Computed values

With DFT (PBEsol), we obtain for Sc2CrN2O2 (P-6m2) a net moment of 0.19 μB per atom.

With DFT (PBEsol), we obtain for CrMoN2 (R-3m) (remark: not the ground state) a lattice constant a of 2.926 Å, a lattice constant c of 14.96 Å, a density of 7.902 g/cm³ and a mean distance to the nearest neighbour of 2.070 Å.

With DFT (PBEsol), we obtain for Ba2NbSnSe6 (P4/mmm) a density of 5.681 g/cm³, a mean distance to the nearest neighbour of 2.768 Å, a lattice constant a of 5.175 Å, a lattice constant c of 10.48 Å and a mean distance from the Nb site to its 6 nearest neighbours of 2.561 Å.

With GW (G0W0 from PBEsol), we obtain for HZO (I-4m2) a calculated band gap of 5.99 eV.